Simulation summary

* InGaZnO4 in a low-density amorphous state at 5.53 g/cm³, O atom (neighbours In at 2.04 Å (which has 5 O), In at 2.10 Å (5 O), In at 2.15 Å (6 O); 3.01 Å from the defect) at an O vacancy holding one H (charge 0; as H on metal; the missing O was bonded to 1 In and 2 Zn; nearest metals Zn at 1.3 Å, Zn at 2.1 Å, In at 2.1 Å, Ga at 3.1 Å and Zn at 3.7 Å): HSE06 on r²SCAN geometries (remark: a learned potential made the glass; it may ionize in a larger cell; this form is never the stable one in HSE06) s-projected atomic spin population (PAW sphere) 0.007 electrons, l = 1 projected spin population in the atom's PAW augmentation sphere 0.072 electrons